First-principles data

## 5-atom Zn nucleus on a Cu(111) substrate, unreacted with the surface
DFT-PBEsol results
remark: the same calculation in r2SCAN+rVV10 missed its lab check; a larger cell may hold a lower, longer shape
ΔE(upright or heaped − flat-lying): 0.24 eV

## monoclinic HfO₂ in P2₁/c, #14, nearest-neighbor Lu_Hf–Al_Hf pair, charge -1, spin 1/2, about C1 symmetry, nucleus: Hf with 7 O at 2.07 to 2.21 Å, 3.17 Å from the atom with the most spin
PBEsol on HSE06 geometries results
remark: this charge is never the stable one
integrated spin magnetization in the atom's Voronoi volume: -0.003 electrons

## fivefold site of FeF₃(011̄2), reaction Fe* + 3 F* + HCl(g) → Fe vacancy + FeF2Cl(g) + HF(g) at a top Fe atom (originally bonded to 5 F), 1.33 nm² cell
HSE06-D3(BJ)//r²SCAN+rVV10 results
remark: r2SCAN+rVV10 missed its lab check on which materials etch
total reaction energy per atom removed: 4.06 eV

## HBr adsorbate on fluorinated hexagonal La₂O₃(0001), σ(F) = 15.0 nm⁻², coverage 0.83 per nm², reacted: split into Br (on La) and H (on F), 1 Br-H bond opened
HSE06-D3//r²SCAN+rVV10 results
remark: not checked against measurements; one of several forms of this termination; the surface is metastable, as it has a lower form; other products may be lower
ΔE_ads, reactive, from the gas phase (exothermic < 0): -0.61 eV

## ZnTe in F-43m, Al on Zn's site next to a vacancy of Zn, charge -1, Cs symmetry, atom: the defect's Al, with 4 Te as neighbours
DFT-r2SCAN results
largest eigenvalue of the on-site force-constant matrix (all other atoms held fixed): 9.39 eV/Å²
middle eigenvalue of the on-site force-constant matrix with all other atoms held fixed: 7.47 eV/Å²
self-force constant along the softest principal axis with the rest of the lattice frozen: 7.35 eV/Å²

## amorphous In-Ga-Zn oxide (In:Ga:Zn = 4:1:1), O atom (bonded to 1 In and 3 Zn; 2.69 Å from the defect) at an O vacancy (charge +2; the missing O was bonded to 3 In and 2 Zn; nearest metals In at 2.3 Å, Zn at 2.5 Å, In at 2.5 Å, Zn at 2.5 Å and In at 2.6 Å)
DFT-r2SCAN results
remark: not checked against measurements; a learned potential made the glass; includes a lasting rearrangement of the glass; without the cell's charged background, about 0.2 eV higher per unit of positive charge; with the core hole its sign may differ
initial-state O 1s core-level binding energy shift relative to the O average in the defect-free film: 0.13 eV
O 1s BE shift (initial state only, same atom, defective minus pristine): 0.38 eV

## the reactant complex of the gas-phase abstraction Ru(cymene)(chd) + CH3 → Ru(cyclo[C(CH(CH2)(CH3))CHCHC(CH3)CHCH])(chd) + CH4, doublet; chd: 1,3-cyclohexadiene, cymene: p-cymene
PBE0-D3(BJ)//ωB97X-D3(BJ) results
remark: not checked against measurements
enthalpy at 298 K with respect to the infinitely separated reactants: -5.5 kJ mol⁻¹

## non-crystalline Ga-Zn oxide of metal composition Ga:Zn = 5:1, Ga atom (bonded to 4 O; 2.89 Å from the defect) at an O vacancy (charge +2; the missing O was bonded to 3 Ga; nearest metals Ga at 1.7 Å, Ga at 2.4 Å, Ga at 2.7 Å, Ga at 2.9 Å and Ga at 3.2 Å)
LAK on r²SCAN geometries results
remark: such values missed their lab check; a learned potential made the glass
⁷¹Ga quadrupole coupling C_Q (eQV_zz/h): 28.0 MHz

## cubic BN, nearest-neighbor v_B–S_N pair, charge -2, atom: B with 3 N at 1.55 to 1.56 Å and 1 S at 1.79 Å, 1.8 Å from the defect
HSE06 ΔSCF on r²SCAN geometries results
remark: such values missed their lab check, which had only other elements
B 1s core-level binding energy shift from the defect-free crystal: -1.84 eV

## gas-phase reaction RuBr3 + NH3 → RuBr2(NH2) + HBr
transition-state theory on CCSD(T)//PBE0-D3(BJ) results
remark: not checked against measurements; the program warned about an electronic state; the products need a change of spin; the barrier from the reactants' complex may be much higher
log10 of the pseudo-first-order rate coefficient (s⁻¹) at 200 °C under 100 Pa of the co-reactant: -3.1
log10 of the pseudo-first-order rate coefficient (s⁻¹) at 300 °C under 100 Pa of the co-reactant: -2.0
log10 of the pseudo-first-order rate coefficient (s⁻¹) at 400 °C under 100 Pa of the co-reactant: -1.2

## gas-phase dissociative ionization e⁻ + Ru(NH2)(hfac)(CO)2 → Ru(hfac)(CO)2 + NH2⁺ + 2 e⁻, hfac: hexafluoroacetylacetonato
B2GP-PLYP-D3(BJ)//ωB97X-D3(BJ) results
remark: not checked against measurements
0 K thermochemical limit for the reaction: 13.32 eV

## bixbyite O₃Y₂, Co_Y defect, charge +2, spin 3, on the Y site with 6 O at a mean 2.28 Å, about C1 symmetry, nucleus: O with 1 Co at 1.83 Å and 3 Y at 2.40 to 2.46 Å, 1.83 Å from the atom with the most spin
PBEsol on HSE06 geometries results
remark: a lower, rearranged state exists
¹⁷O A_iso: -9.75 MHz
anisotropic ¹⁷O hyperfine coupling constant b (A∥ = a + 2b): -2.05 MHz
¹⁷O quadrupole coupling constant: -2.31 MHz
integrated spin magnetization in the atom's Voronoi volume: 0.392 electrons

## Cd–Te bond cleavage in Cd(OH)(H₂O)₂-TeH (a cluster model of CdTe) by HCl in aqueous solution, 3 further explicit waters, etchant at 1 mol/L, its parts already together, a path on which the metal first binds the new group
ωB97M-V/SMD//B3LYP-D4 results
remark: this method missed its lab check; the metal has fewer neighbors than in many solids, so may react far more easily than its film; the metal may hold too few waters; ωB97M-V's barriers on metals are below measured ones
gas-phase electronic contribution to ΔG‡ at 25 °C: 109.8 kJ mol⁻¹
implicit solvation term in ΔG‡ (25 °C): -46.3 kJ mol⁻¹
zero-point correction to the Gibbs free energy barrier at 25 °C: -5.8 kJ mol⁻¹
thermal enthalpy contribution to ΔG‡ at 25 °C: 0.4 kJ mol⁻¹
entropic contribution (−TΔS‡) to the Gibbs free energy of activation at 25 °C: -1.1 kJ mol⁻¹

## (101)-oriented alpha-cristobalite SiO₂ with 4.9 Q3 Si-OH surface sites per nm², band of the rock of CH3 bonded to N (mixed with the antisymmetric deformation of CH3 bonded to N; the highest in wavenumber of 3 such; 3 modes per cell) at the reacting site after the step Mg-O-H* + Hf(NMe2)4 → Mg-O-Hf(NMe2)3* + HNMe2 (earlier: MgCp2 binds at O-H and loses Cp as CpH, then H2O replaces the grafted group's Cp with OH, releasing CpH), 1.6 nm² cell
r²SCAN+rVV10 results
remark: such values missed their lab check in r2SCAN+rVV10; the product may have lower forms
lowest harmonic normal-mode frequency within the band: 1254 cm-1
harmonic wavenumber of the highest mode in the band: 1281 cm-1

## HfO₄Zr in Pc, #7, nearest-neighbor Hᵢ–La_Zr pair, polar orthorhombic phase, Hf and Zr in alternate (001) planes, charge -1, spin 1/2, about C1 symmetry, nucleus: Zr with 7 O at 2.12 to 2.38 Å and 1 H at 2.43 Å, with the most spin
DD-PBE0 on HSE06 geometries results
remark: not checked against measurements; this charge is never the stable one
C_Q(⁹¹Zr): -18.0 MHz

## bare Pt(111) surface, ordered monolayer of the carboxylic acid C7HF5O2 (R-COOH → RCOO* + ½ H2, R = pentafluorophenyl), 3.75 molecules per nm², 2 per cell
optB88-vdW on rev-vdW-DF2 geometries results
remark: not checked against measurements; noisy by about 0.05 eV
work function of the bare surface: 5.99 eV

## a-InGaZnO (In:Ga:Zn = 2:3:1), O atom (bonded to 3 In; 3.77 Å from the defect) at interstitial H (charge +1; as a hydroxyl; nearest metals Ga at 2.4 Å, Ga at 2.5 Å, Ga at 2.6 Å, In at 2.8 Å and Zn at 2.8 Å)
HSE06 on r²SCAN geometries results
remark: such values missed their lab check; a learned potential made the glass
¹⁷O quadrupolar coupling constant C_Q: 4.71 MHz

## amorphous Al2O3 with 7.2 OH per nm², C atom (in C12H31MoN4; bonded to 3 H and C; one of 6 alike) of reacted Mo(NtBu)2(NMe2)2 (turned into C12H31MoN4 (with H from the slab, on O)), coverage 0.45 per nm²
r²SCAN ΔSCF on r²SCAN+rVV10 geometries results
remark: not checked against measurements; one small patch, and a learned potential made the glass; the surface is metastable, as it has a lower form; other products may be lower
core-level C 1s binding-energy shift (relative to C bonded to 3 H and C in gaseous Mo(NtBu)2(NMe2)2): 0.52 eV
initial-state part of the C 1s shift (relative to C bonded to 3 H and C in gaseous Mo(NtBu)2(NMe2)2): 0.94 eV
final-state (screening) part of the C 1s shift (relative to C bonded to 3 H and C in gaseous Mo(NtBu)2(NMe2)2): -0.42 eV

## formation of Nb(N(CH₃)₂)(CH₃)₂Cl₂ and SiH₃CH₃ from Nb(CH₃)₃Cl₂ and SiH₃N(CH₃)₂ by gas-phase ligand exchange
r²SCAN-D4//ωB97X-D3(BJ) results
remark: not checked against measurements
singlet TS enthalpy relative to isolated reactants (T = 298 K): 82.6 kJ mol⁻¹

## non-crystalline In-Ga oxide of metal composition In:Ga = 1:5, O atom (bonded to 1 In and 2 Ga; 3.09 Å from the defect) at an O vacancy holding one H (charge -1; as H on metal; the missing O was bonded to 1 In and 2 Ga; nearest metals In at 1.8 Å, Ga at 2.0 Å, Ga at 2.2 Å, Ga at 3.3 Å and Ga at 3.5 Å)
LAK on r²SCAN geometries results
remark: such values missed their lab check; a learned potential made the glass; metals trap two of the electrons, and in HSE06 such forms are almost never as stable as charge +1
¹⁷O quadrupolar coupling constant C_Q: 3.92 MHz

## a-InGaZnO (In:Ga:Zn = 10:1:1), O atom (bonded to 2 In, 1 Ga and 1 Zn; 3.29 Å from the defect) at an O vacancy holding one H (charge +1; as H on metal; the missing O was bonded to 3 In and 1 Ga; nearest metals Ga at 1.8 Å, In at 2.2 Å, In at 2.5 Å, In at 2.8 Å and In at 3.6 Å)
DFT-r2SCAN results
remark: not checked against measurements; a learned potential made the glass; the structure isn't a minimum in HSE06; without the cell's charged background, about 0.2 eV higher per unit of positive charge; with the core hole its sign may differ
initial-state O 1s core-level binding energy shift relative to the O average in the defect-free film: 0.45 eV
O 1s BE shift (initial state only, same atom, defective minus pristine): -0.14 eV

## non-crystalline In-Ga oxide of metal composition In:Ga = 1:1, O atom (bonded to 1 In and 2 Ga; 3.89 Å from the defect) at interstitial H (charge +1; as a hydroxyl; nearest metals Ga at 2.5 Å, In at 2.6 Å, In at 2.9 Å, Ga at 3.1 Å and Ga at 3.2 Å)
DFT-r2SCAN results
remark: not checked against measurements; a learned potential made the glass; without the cell's charged background, about 0.2 eV higher per unit of positive charge; with the core hole its sign may differ
initial-state O 1s core-level binding energy shift relative to the O average in the defect-free film: 0.42 eV
O 1s BE shift (initial state only, same atom, defective minus pristine): 0.18 eV

## β-Ga2O3 in C2/m, K on Ga's site, charge +1, spin 3/2, on the Ga site with 4 O at a mean 1.84 Å, about C1 symmetry, nucleus: O with 2 Ga at 1.87 to 1.94 Å and 1 K at 2.35 Å, 3.84 Å from the atom with the most spin
DFT-HSE06 results
remark: a lower, rearranged state exists
¹⁷O HFC principal value A_ii (lowest in magnitude): 13.3 MHz
intermediate-magnitude principal value of the ¹⁷O hyperfine tensor: 14.0 MHz
¹⁷O HFC principal value A_ii (greatest in magnitude): -101 MHz
A_iso^core(¹⁷O): 32.5 MHz

## aqueous cleavage of the Sn-O bond of Sn(OH)3-OIn(OH)2(H2O) (a cluster model of an oxide of In, Ga, Zn or Sn, such as IGZO or ITO) by water, 3 further explicit waters, in pure water, hydrolysis
ωB97M-V/SMD//B3LYP-D4 results
remark: this method missed its lab check; the change with temperature is unreliable; the metal has fewer neighbors than in many solids, so may react far more easily than its film; the metal may hold too few waters; ωB97M-V's barriers on metals are below measured ones; forms with a further bridge, which can be much lower, were left out
free energy of activation ΔG_act (80 °C, max. rise from reactants or any prior minimum): 42.2 kJ mol⁻¹
log₁₀(k_TST/s⁻¹) per bond (pure H₂O, 80 °C): 6.6
free energy of activation ΔG_act (160 °C, max. rise from reactants or any prior minimum): 41.1 kJ mol⁻¹
log₁₀(k_TST/s⁻¹) per bond (pure H₂O, 160 °C): 8.0